Calculations on an Al_Si center (site 2 of 2) in Si₃GeO₈ (Cmmm) (1 in 6) with PET-OMat-S (machine-learned potential) yield a ΔE_sub of 0.94 eV. Calculations on a Cu_Ag center in AgAl (R3̄m) (1 in 16) with DFT-LDA (remark: doubtful: it includes the strain energy of another functional's geometry) yield a ΔE_sub of 0.13 eV.